ordered Ga0.5Al0.5P (P-4m2) | r²SCAN | Ga 4s electron count per atom (filled states) 1.0 | gallium 4s band centre (filled states only, valence band top at zero) -6.97 eV | Ga 4p electron count per atom (filled states) 1.9 | Al 3p electron count per atom (filled states) 1.7 | P 3p electron count per atom (filled states) 3.9 | phosphorus 3p band centre (filled states only, valence band top at zero) -2.72 eV
Zr5O2N (C2/c) | r²SCAN | Zr 4d electron count per atom (filled states) 2.8 | mean energy of the filled zirconium 4d states measured from the Fermi level -2.24 eV | O 2p electron count per atom (filled states) 4.9 | mean energy of the filled oxygen 2p states measured from the Fermi level -6.96 eV | N 2p electron count per atom (filled states) 4.1 | mean energy of the filled nitrogen 2p states measured from the Fermi level -4.94 eV
IrPtGa2 (P4/mmm) | r²SCAN | Ga 4p electron count per atom (filled states) 2.2 | mean energy of the filled gallium 4p states measured from the Fermi level -5.46 eV
Mg2Pt2In (P4/mbm) | r²SCAN | Pt 5d electron count per atom (filled states) 9.3 | mean energy of the filled platinum 5d states measured from the Fermi level -3.35 eV | In 5s electron count per atom (filled states) 1.4 | mean energy of the filled indium 5s states measured from the Fermi level -5.70 eV | In 5p electron count per atom (filled states) 2.4 | mean energy of the filled indium 5p states measured from the Fermi level -3.78 eV
Ga5As3S3 (Pmm2) | r²SCAN | Ga 4s electron count per atom (filled states) 1.0 | gallium 4s band centre (filled states only, valence band top at zero) -7.34 eV | Ga 4p electron count per atom (filled states) 1.8 | As 4s electron count per atom (filled states) 1.4 | arsenic 4s band centre (filled states only, valence band top at zero) -11.04 eV | As 4p electron count per atom (filled states) 3.7
Fe2Al (Cmcm) | r²SCAN | Fe 3d electron count per atom (filled states) 6.8 | mean energy of the filled iron 3d states measured from the Fermi level -2.77 eV | Al 3p electron count per atom (filled states) 2.6 | mean energy of the filled aluminum 3p states measured from the Fermi level -3.98 eV
Rb4Au6Se3S2 (P31m) | r2SCAN+rVV10 | Rb 4p electron count per atom (filled states) 6.0 | rubidium 4p band centre (filled states only, valence band top at zero) -10.74 eV | Au 5d electron count per atom (filled states) 9.6 | gold 5d band centre (filled states only, valence band top at zero) -3.16 eV | Se 4p electron count per atom (filled states) 4.9 | selenium 4p band centre (filled states only, valence band top at zero) -1.91 eV
Ca2TaIr4Ga3 (P-4m2) | r²SCAN | Ga 4p electron count per atom (filled states) 2.4 | mean energy of the filled gallium 4p states measured from the Fermi level -3.31 eV
La8Co3Ag2 (P2/m) | r²SCAN | La 5d electron count per atom (filled states) 2.3 | mean energy of the filled lanthanum 5d states measured from the Fermi level -1.44 eV | La 4f electron count per atom (filled states) 0.2 | mean energy of the filled lanthanum 4f states measured from the Fermi level -1.43 eV | Co 3d electron count per atom (filled states) 7.9 | mean energy of the filled cobalt 3d states measured from the Fermi level -1.70 eV
La3Ni2Rh4 (P-1) | r²SCAN | La 5d electron count per atom (filled states) 2.3 | mean energy of the filled lanthanum 5d states measured from the Fermi level -2.78 eV | La 4f electron count per atom (filled states) 0.3 | mean energy of the filled lanthanum 4f states measured from the Fermi level -1.94 eV | Ni 3d electron count per atom (filled states) 8.8 | mean energy of the filled nickel 3d states measured from the Fermi level -1.69 eV
Sr2GaNbO6 (I4/m) | r²SCAN | O 2p electron count per atom (filled states) 5.0 | oxygen 2p band centre (filled states only, valence band top at zero) -2.01 eV
LaCoRhAs2 (P4/nmm) | r²SCAN | La 5d electron count per atom (filled states) 2.2 | mean energy of the filled lanthanum 5d states measured from the Fermi level -2.77 eV | La 4f electron count per atom (filled states) 0.2 | mean energy of the filled lanthanum 4f states measured from the Fermi level -1.69 eV | Co 3d electron count per atom (filled states) 7.9 | mean energy of the filled cobalt 3d states measured from the Fermi level -1.67 eV